Calculated properties

With r²SCAN + spin-orbit coupling, we obtain for CaMnCoGe2 (I-4m2) an orbital moments (spins along c, Mn) of 0.015 μB and an orbital moments (spins along a, Mn) of 0.014 μB.
Calculations on MnRh4Al3 (I4/mmm) with r²SCAN + spin-orbit coupling yield an orbital moments (spins along c, Mn) of 0.019 μB, an orbital moments (spins along c, Rh) of 0.004 μB, an orbital moments (spins along a, Mn) of 0.017 μB and an orbital moments (spins along a, Rh) of 0.004 μB.
With r²SCAN with HSE06 band edges, we obtain for a Ti_i center in SrTiO3 (R-3c) (remark: further charges may be stable; By its imaginary polar vibration the perfect crystal would distort at 0 K, and these numbers are for the undistorted form) a classical barrier to nonradiative capture (hole capture at charge +3) of 1.27 eV.
With r²SCAN, we obtain for Na4InIr3S8 (R-3m) a quadrupole coupling size (Ir) of 202 MHz and a highest NQR line (Ir) of 101 MHz.
Calculations on electrons in MgS (R3m) with HSE06 + spin-orbit coupling yield a highest power factor over relaxation time (with a coefficient of at least 100 microvolt per K, 600 K) of 4.8 ×10¹⁰ W/(m K² s) and a highest power factor over relaxation time (with a coefficient of at least 100 microvolt per K, 900 K) of 10 ×10¹⁰ W/(m K² s).
With r²SCAN+rVV10 and r²SCAN, we obtain for Cs2Zn3S4 (Ibam) a hole polaron mass of 3.2 m_e.
Calculations on skutterudite IrSb3 (structure relaxed at the r²SCAN level) with G0W0@HSE06 yield a calculated band gap of 0.6 eV.
With r²SCAN, we obtain for Ta4Mo3Fe (Pmmm) a mean spins by Hirshfeld partitioning (Fe) of 1.51 μB.
Calculations on Fe3Pt (Cmcm) with r²SCAN yield a field gradient Vzz (Pt) of -2.70 ×10²¹ V/m² and a field gradient's asymmetry (Pt) of 0.71.
Calculations on C2/c SrSiO3(10-1) on Pnma MgB4(100) with r²SCAN+rVV10 yield an interface dipole of -0.59 eV.
Calculations on Ba2Pd4AuSn3 (P-4m2) with r²SCAN yield a field gradient Vzz (Au) of 13.2 ×10²¹ V/m² and a field gradient's asymmetry (Au) of 0.00.
With r²SCAN + spin-orbit coupling, we obtain for VP4 (C2/m) a magnetic anisotropy constant of 0.0046 MJ/m³ and a magnetic anisotropy energy of 0.0023 meV per magnetic atom.
With r²SCAN + spin-orbit coupling, we obtain for MgCrRh6 (P4/mmm) a magnetic anisotropy constant of -0.26 MJ/m³ and a magnetic anisotropy energy of -0.18 meV per magnetic atom.
With r²SCAN+rVV10 with HSE06 band edges, we obtain for a hexagonal Pr (0001)/orthorhombic SnS (100) Schottky contact (remark: this method failed a lab check: a barrier's change between two metals on one substrate; 4f levels left out) an electron barrier of 0.07 eV.
With HSE06, we obtain for interstitial O in tetragonal BaTiO3 (P4mm) (remark: further charges may be stable; By its imaginary polar vibration the perfect crystal would distort at 0 K, and these numbers are for the undistorted form) an emission width at 300 K (electron capture at charge +1) of 0.86 eV.
Calculations on CsHg2VCl8 (P-1) with r²SCAN+rVV10 yield a field gradient Vzz (Hg) of -29.4 ×10²¹ V/m² and a field gradient's asymmetry (Hg) of 0.40.
With r²SCAN+rVV10, we obtain for C3H4LiN7O (P-1) (300 K) a median lifetime (heat carriers along the worst direction) of 5.6 ps.
Calculations on holes in SrBiSbO6 (P-31c) with HSE06 + spin-orbit coupling (remark: The holes are so heavy that they may hop rather than move in bands, which the calculation assumes) yield a Seebeck coefficient at 900 K (doping 1e+18 per cm³) of 884 μV/K, a Seebeck coefficient at 900 K (doping 1e+19 per cm³) of 686 μV/K, a Seebeck coefficient at 900 K (doping 1e+20 per cm³) of 487 μV/K and a Seebeck coefficient at 900 K (doping 1e+21 per cm³) of 289 μV/K.
With r²SCAN + spin-orbit coupling, we obtain for CsCdVCl6 (C2) an orbital moments (spins along [−0.23 0 1], V) of -0.035 μB.
With r²SCAN, we obtain for Ti3IrCu2 (Cmmm) a field gradient Vzz (Ir) of -9.66 ×10²¹ V/m², a field gradient's asymmetry (Ir) of 0.80, a quadrupole coupling size (Ir) of 191 MHz and a highest NQR line (Ir) of 105 MHz.
Calculations on C21H15BrO (Cc) with r²SCAN+rVV10 shifted to the HSE06 gap yield a Abbe number of 5.4.
With HSE06 + spin-orbit coupling, we obtain for an In0.25Al0.125Ga0.625N/InxAl1−xN (x = 0.3125) heterostructure, strained to Mg0.1875Zn0.8125O (10−10) (remark: this method failed a lab check: barrier for holes) a hole barrier from the first layer into the second of 0.266 eV.
With r²SCAN+rVV10 with HSE06 band edges, we obtain for 1L-Bi2Te3 supported on HfTe2 (remark: this method failed a lab check: a barrier's change between two contacts, against spectra) an electron barrier of -0.382 eV and a hole barrier of 0.82 eV.
Calculations on the 193Ir Mössbauer spectrum of ScIrSn2 (Cmcm) with r²SCAN yield a quadrupole splitting (Ir) of 1.98 mm/s, a field gradient Vzz (Ir) of 12.6 ×10²¹ V/m² and a field gradient's asymmetry (Ir) of 0.35.